Crystal  Space group  System  Functional  Remark  Formation energy [eV per atom]  lab value
NbHfO4  Cmmm  -  DFT (LDA)  doubtful: it includes the strain energy of another functional's geometry  -3.3  -
NaCl-type mercury telluride  -  initialized in the P3121 phase  MACE-MPA-0 (machine-learned potential)  doubtful: the cell's symmetry or starting geometry may have kept it from a lower structure  0.0  HgTe (F-43m): formation enthalpy -7.6 kcal/mol, or -0.165 eV/atom (298 K)
TiSiC2  R3m  -  DFT-PBEsol  -  -0.1  -
SrSc2HfO6  R32, rhombohedral  -  DFT-PBEsol  -  -3.3  -
CdZnSSe  P3m1, trigonal  -  DFT-PBEsol  -  -0.6  -
In5N2Sb3  I-4m2  -  SevenNet-0 (machine-learned potential)  doubtful: it relaxed to a cell whose proportions differ from the given one's by over 8%  0.2  -
TiPt3S4Se4  P2/m, monoclinic  -  rVV10  -  -0.6  -
NaThCuS3  Cmcm  -  r2SCAN+D4+SOC  doubtful: it includes the strain energy of another functional's geometry  -1.7  -